With r²SCAN on HSE06 geometries, we obtain for the Hf-Si pair (HfAl–SiAl) in AlN (aluminum nitride) (defect charge +1, electron spin 1/2, point symmetry ~C1) (remark: sensitive to the k-mesh) a total net spin on aluminum atoms of 0.22 electrons, a total net spin on hafnium atoms of 0.47 electrons, a total net spin on nitrogen atoms of 0.29 electrons and a total net spin on silicon atoms of 0.02 electrons.

Calculations on the Zn-Zn pair (ZnAl–ZnAl) in α-alumina (R-3c, No. 167) (charge state 0, S = 1, approximately Ci symmetry) with r²SCAN on HSE06 geometries (remark: HSE06, which gave the structure, may spread the hole too far) yield a total net spin on aluminum atoms of -0.02 electrons, a total net spin on oxygen atoms of 1.80 electrons and a total net spin on zinc atoms of 0.22 electrons.